DFT results

formula; system; theory; mean Ta–O bond length to the ligand's phenol group [angstrom]; ⟨r(Ta–O_carboxyl)⟩ [angstrom]; average Ta–O distance to the hydroxo ligands [angstrom]; mean Ta–O(H2O) bond length [angstrom]; number of H-bonds donated to outer-shell waters; total number of HBs accepted from the outer solvating waters
aqueous [Ta(C7H4O3)(OH)3(H2O)] complex; "octahedral, singlet, ligand bound by 1 carboxyl O and 1 phenolic O; ligand, in any protonation state: salicylate"; B3LYP-D4/C-PCM with 12 explicit outer waters; 2.033; 2.039; 1.917; 2.241; 5; 4